DFT results

polar orthorhombic Hf0.5Zr0.5O2 (space group 29) with cation-site In at 18.8% and compensating O vacancies on 4.69% of the O sublattice (fully relaxed, one Hf13Zr13In6O61 SQS, lowest unconstrained polarization switching pathway found for 32 f.u.) was studied in HSE06 on r²SCAN+rVV10 geometries (remark: the polar phase is strongly distorted; a more distorted form of the stress-free polar phase is lower), where its calculated E_g (at the transition state) equals 4.59 eV.
the aqueous cleavage of the Ge-Cl bond of Ge(OH)3-Cl by F⁻ (3 further explicit waters, etchant at 1 mol/L, associative path) was studied in ωB97M-V/C-PCM//B3LYP-D4 (remark: this method missed its lab check), where its complexation free energy at 25 °C (reactant complex minus separated reactants) equals -1.7 kJ/mol, its Gibbs free energy of the first transition state (Ge-F bond formation) relative to the separated reactants at 25 °C equals 7.6 kJ/mol, its G(adduct intermediate) − G(separated reactants) at 25 °C equals -31.5 kJ/mol, its G(TS2) − G(separated reactants) for the Ge–Cl bond-breaking step at 25 °C equals -30.3 kJ/mol and its ΔG of the product complex vs. separated reactants (25 °C) equals -37.7 kJ/mol.
Within LAK on r²SCAN geometries, a Zn atom (neighbours O at 1.91, 1.94, 2.05 and 2.08 Å; H at 1.99 Å; nearest metal In at 2.99 Å; 1.99 Å from the defect) at interstitial H (charge 0; as H on metal; nearest metals Zn at 2.0 Å, In at 2.2 Å, Zn at 2.6 Å, In at 2.8 Å and In at 3.1 Å) in amorphous In-Ga-Zn oxide (In:Ga:Zn = 4:1:1) (remark: a learned potential made the glass; the structure isn't a minimum in HSE06; this form is never the stable one in HSE06) is found to have a l = 0 component of the spin population in the atom's PAW augmentation sphere of -0.011 electrons, a p-projected spin density integrated over the atomic PAW sphere of -0.008 electrons and a d contribution to the atomic spin moment inside the PAW sphere of 0.039 electrons.
Within optB88-vdW//rev-vdW-DF2, the reaction CH3CH2C* → CH3CHC* + H* on Co/Si-terminated CoSi(100) (remark: the same calculation in rev-vdW-DF2 missed its lab check) is found to have an E_a from the adsorbed reactant of 0.78 eV.
Ga-site Bi (Bi_Ga) in ordered Ga0.125Al0.875N in Cm (atomically ordered alloy) was studied in DD-RSH-CAM, where its zero-phonon line for hole capture in charge state 0 equals 3.31 eV, its relaxation energy for hole capture in charge state 0 equals 0.75 eV, its average phonon energy ⟨ħω⟩ for hole trapping at a defect of charge 0 equals 68 meV, its Huang–Rhys factor (lower bound) for hole capture in the 0 charge state equals 11.1, its classical hole capture barrier (q = 0) equals 2.18 eV and its peak photon energy emitted if hole capture by the 0 charge state is radiative equals 2.56 eV.
Within transition-state theory on r²SCAN+rVV10, MoO2Cl2 adsorbed on a full inhibitor layer of HCOOH (bound by HCOOH + OH* → CHO2* + H2O; 4.5 per nm²), less one molecule per cell, on a-Al2O3 (7.2 OH/nm²) (1.11 nm² supercell) (remark: not checked against measurements; one patch of a glass that a learned potential made; the slab has a lower form; with estimated vibrations) is found to have an E_a(molecular desorption, 400 °C) in the Arrhenius rate law of 0.76 eV, a log10 of the frequency factor for molecular desorption in s⁻¹ at 400 °C of 17.3, a log10 k_des (k_des in s⁻¹) for desorption of the intact molecule at 250 °C of 9.9, a log10 k_des (k_des in s⁻¹) for desorption of the intact molecule at 400 °C of 11.6 and a log10 k_des (k_des in s⁻¹) for desorption of the intact molecule at 550 °C of 12.6.
Within optB88-vdW//r²SCAN+rVV10, the reaction O-[C8H11O2Si]* + HfCp(NMe2)3 → O-Hf(C5H5)(NMe2)2* + [C8H11O2Si]NMe2 (HfCp(NMe2)3 = (cyclopentadienyl)tris(dimethylamido)hafnium) at a full inhibitor layer of trimethoxy(phenyl)silane (bound by SiPh(OMe)3 + H* → SiC8H11O2* + CH4O; 2.1 per nm²), less one molecule per cell, on a-SiO2 (4.1 OH/nm²) (1.45 nm² supercell) (remark: not checked against measurements; an unconfirmed saddle; one patch of a glass that a learned potential made; the reference layer relaxed to a lower form; the slab has a lower form) is found to have an energy of the transition state with respect to the separated reactants of 0.42 eV and a transition-state energy relative to the adsorbed state of 1.89 eV.
one Cs atom on unsupported monolayer h-BN with a di-vacancy defect was studied in r²SCAN+rVV10 (remark: this method missed its lab check), where its E_b at the lowest-energy site, relative to the free atom (positive = bound) equals 3.91 eV, its E_TS (through-sheet penetration, free atom = 0) equals 1.77 eV, its energy at the most stable site relative to bulk Cs equals -3.13 eV, its ΔE_TS for passing through the sheet (ref. bulk Cs) equals 2.55 eV, its ΔE at the most stable site, relative to an adatom on the defect-free sheet equals -3.63 eV and its energy difference between the penetration transition state and an adatom on the pristine sheet, positive if the transition state is higher equals 2.05 eV.
polar orthorhombic ZrO2 (space group 29) with cation-site Tb at 6.25% and compensating O vacancies on 1.56% of the O sublattice (zero external stress, random alloy modelled by one Zr30Tb2O63 SQS) was studied in PBEsol (remark: not checked against measurements), where its a-axis lattice constant equals 5.261 Å, its b-axis lattice parameter equals 5.075 Å and its c-axis lattice constant equals 5.109 Å.
The reaction Si-CH3 + NH3 → Si-NH2 + CH4 of one molecule with one Si-CH3 bond in porous low-k organosilicate glass (SiCOH) with two methyl groups per three Si atoms (simulated as Si27C18O45H54) (site selected as typical, Si–C distance 1.84 Å, first shell of 3 O and 1 C for the attacked Si, 3 H and 1 Si for the leaving C, Si–C–neighbor angles 109°, 111°, 112°) was studied in rev-vdW-DF2 on r²SCAN+rVV10 geometries (remark: not checked against measurements; the glass is a bond-switching model), where its insertion energy of the intact molecule from the gas phase to a site beside the bond in the empty glass equals -0.36 eV.
Methoxo(methyl)bis(methylcyclopentadienyl)hafnium adsorbed on a-Si3N4 surface bearing 4.3 NH2 groups and 4.3 NH groups per nm² (1.16 nm² supercell) was studied in r²SCAN+rVV10 (remark: one patch of a glass that a learned potential made; the slab has a lower form), where its closest O···H contact, O of the molecule to H of the surface equals 2.02 Å and its adsorbate net charge from Bader analysis equals 0.00 e.
the reaction H2* + I* → HI* + H* on Al-terminated θ-CuAl2(001) was studied in harmonic transition-state theory on rev-vdW-DF2 (remark: this method missed its lab check on barriers; only an estimate, as no saddle converged), where its lg(k_f/s⁻¹) at 200 °C, site-normalised, unit coverages equals -3.6, its lg(k_f/s⁻¹) at 300 °C, site-normalised, unit coverages equals -1.2, its lg(k_f/s⁻¹) at 400 °C, site-normalised, unit coverages equals 0.5 and its log10 of the reverse reaction rate per site in s⁻¹ at unit coverages and 300 °C equals 12.9.
the gas-phase dissociation CH2=C=O⁺ → CHCO + H⁺ (parent molecule: ketene) was studied in ωB97M-V//ωB97X-D3(BJ) (remark: not checked against measurements), where its E_diss at 0 K equals 8.42 eV.
Within r2SCAN, NiAl in Pm-3m (in biaxial tension in (100), equal strains in the plane, free along its normal) is found to have a M_biaxial (small-strain limit) of 193 GPa.
An O atom (bonded to 1 In, 1 Ga and 1 Zn at 1.85 to 2.13 Å) in amorphous phase of In-Ga-Zn-O with 2:2:1 cation stoichiometry (pristine structure from quench run 1) was studied in LAK on r²SCAN geometries (remark: such values missed their lab check; a learned potential made the glass), where its electric quadrupole coupling constant C_Q of the O-17 nucleus equals 4.63 MHz.
Within HSE06 ΔSCF on r²SCAN geometries, a vacancy–Sn defect pair (V_Ga–Sn_Ga) in α-gallium nitride (charge -2, atom: N with 2 Ga at 1.87 Å and 1 Sn at 1.96 Å, 2.0 Å from the defect) (remark: such values missed their lab check) is found to have a change in nitrogen 1s binding energy from its perfect-crystal value of -1.65 eV.
cyclo[CH(SiI3)CHCHCHCH] adsorbed on Si-terminated TiSi(210) (axes b < c < a) was studied in r²SCAN+rVV10//rev-vdW-DF2 (remark: the same calculation in rev-vdW-DF2 missed its lab check on binding energies), where its ΔG_ads (harmonic approximation, 200 °C, 10 Pa) equals -0.62 eV, its ΔG_ads (harmonic approximation, 300 °C, 10 Pa) equals -0.34 eV and its ΔG_ads (harmonic approximation, 400 °C, 10 Pa) equals -0.05 eV.
Within r²SCAN with HSE06 band edges, Ru on Y's site in YAl3N4 in Cm (an ordered alloy) (remark: a charge may not be stable) is found to have a lowest stable net charge of -2 e.
Al-site Pt (Pt_Al) in wurtzite aluminum nitride (1×10^20 uncharged defects per cm³, each with 3 unpaired electrons, mean over directions) was studied in r²SCAN + T-matrix and Boltzmann transport (remark: this method missed its lab check; leaves out scattering by the defect's spin or reorientation), where its lattice thermal conductivity at room temperature with a boundary scattering length of 20 nm equals 29.5 W m⁻¹ K⁻¹, its lattice thermal conductivity at room temperature with a boundary scattering length of 100 nm equals 62.7 W m⁻¹ K⁻¹ and its lattice thermal conductivity at room temperature with a boundary scattering length of 1000 nm equals 95.5 W m⁻¹ K⁻¹.
Within transition-state theory on rev-vdW-DF2//r²SCAN+rVV10 (no better than guessing on published processes), the initial uptake of bis(tert-butylimido)bis(dimethylamido)molybdenum after the inhibitor acetylacetone (enol) (100 Pa; a full layer wherever it stays) on clean W(110) vs. a-Si3N4, σ(NH2) = 4.3 nm⁻², σ(NH) = 4.3 nm⁻² (under 10 Pa of precursor) (remark: this method missed its lab check on sticking probabilities; first steps on ideal surfaces, not a film's selectivity; one patch of a glass that a learned potential made; the slab has a lower form; this approach missed its lab check on selectivity; uptake on W(110) is rough) is found to have a lg of the substrate-to-substrate uptake rate ratio, W(110) divided by Si3N4, T = 150 °C of -42.0 and a lg of the substrate-to-substrate uptake rate ratio, W(110) divided by Si3N4, T = 250 °C of -35.1.
An O atom (bonded to 1 In and 3 Zn at 1.97 to 2.17 Å) in a-In-Zn-O (cation ratio In:Zn = 1:5) (pristine structure from quench run 2) was studied in HSE06 on r²SCAN geometries (remark: such values missed their lab check; a learned potential made the glass; the sign means little, as η is near 1), where its electric quadrupole coupling constant C_Q of the O-17 nucleus equals -3.79 MHz.
(La, Sb) co-doped rutile TiO2 with 1 La and 1 Sb on Ti sites in 8 formula units (stress-free C2 cell, most stable atomic arrangement found, axes from the ideal rutile unit cell (a ≤ b)) was studied in r²SCAN+rVV10 (remark: not checked against measurements; the rutile cell is partly reconstructed; functionals give different forms of the rutile cell; undoped rutile TiO2 comes out much too soft; includes local shifts around the defects), where its average polar shift of Ti in the a direction equals 0.008 Å, its site-averaged Ti polar displacement δ_b equals 0.008 Å and its average c-axis polar displacement of titanium atoms equals 0.000 Å.
Within rev-vdW-DF2, the reaction of the adsorbed tetramethylethylenediamine complex Co(tmeda)Cl2 with adsorbed AlH2 to yield the adsorbates Co(tmeda)Cl and AlH2Cl on CoAl(110) terminated by aluminum and cobalt (tmeda: tetramethylethylenediamine) (remark: this method missed its lab check; only an estimate, as no saddle converged; further bonds break past the saddle) is found to have an E_act vs. separately adsorbed reactants of 0.81 eV.
the Si_Hf substitutional defect in an Pt(111)/amorphous HfO2/Pt(111) metal-insulator-metal stack (N = 9.9×10¹³ cm⁻², a-HfO2 site coordinated to 6 O, 3.2 Å from the electrode's outermost plane at interface 1) was studied in HSE06 (remark: one site in one model; run without spin), where its defect-to-electrode electron transfer (Bader charge analysis) equals -0.06 and its Q_Bader(Si) equals 3.29 e.